Computed values

compound	space group	case	experiment	functional	remark	highest-frequency Γ mode without LO–TO splitting [cm⁻¹]
Cd2Mg2ZnSe5	R3m	-	-	DFT-PBEsol	without LO-TO splitting	312
LaY3Sb2Se2	Pm	-	-	DFT-r2SCAN	without LO-TO splitting	184
CdAlNO	Pmc21	-	-	MACE-MPA-0 (machine-learned potential)	without LO-TO splitting	652
Ti4IrPd intermetallic	P4/mmm	-	-	DFT-PBEsol	without LO-TO splitting	335
silver copper iodide (AgCu2I4)	P-42m	biaxially strained by +2.4% in the (001) plane, cell otherwise fixed	-	PET-MAD-S 1.6 (machine-learned potential)	without LO-TO splitting	148
CuHg2GaTe3S	Cm	+3.6% biaxial strain in the (001) plane	-	DFT-PBEsol	without LO-TO splitting	274
CuSiP2	P-4m2	-	-	DFT (LDA)	without LO-TO splitting	526
magnesium copper silicide (Mg2CuSi2)	P4/mbm	-	-	PET-OMAD-S (machine-learned potential)	without LO-TO splitting	385
Cd4S3Te	Amm2	-	-	DFT-PBEsol	without LO-TO splitting	276
Cs3TaSe2Po2	Fmm2	-	-	optB88-vdW	without LO-TO splitting	272
tantalum tungsten molybdenum arsenide (TaWMoAs3)	R3	-	-	DFT-HSE06	without LO-TO splitting	281
yttrium tantalum oxide (YTaO4)	I-4m2	-	YTaO4 (M fergusonite (monoclinic)): highest zone-centre phonon 825 cm⁻¹ (Raman-active modes only, Raman spectroscopy)	MACE-MPA-0 (machine-learned potential)	without LO-TO splitting	671